Simulation summary

| Formula | Space group | Method | Remark | Alloy formation enthalpy from the R3 parent compounds CaIn2PbBr6 and CaTl2PbBr6 [meV atom⁻¹] |
|---|---|---|---|---|
| Br6 Ca1 In1 Pb1 Tl1 | R3, rhombohedral | LDA | doubtful: it includes the strain energy of another functional's geometry | -0.262 |